First-principles data

| Compound | Symmetry | System | Functional | Remark | Activation energy of diffusion with equilibrium vacancies (Rh-rich) [eV] | Activation energy of diffusion with equilibrium vacancies (Al-rich) [eV] |
|---|---|---|---|---|---|---|
| cubic Al1 Rh1 | Pm-3m | Zr diffusion by exchange with a vacancy, on Rh's site, paired with a vacancy of Rh, rich limits set by the pure elements or spontaneous vacancies, ignoring other compounds | optB86b-vdW on r2SCAN geometries | the same calculation in r2SCAN missed its lab check; may not be converged with the cell's size; an upper bound; diffusion in real samples may be far faster | 5.01 | 3.27 |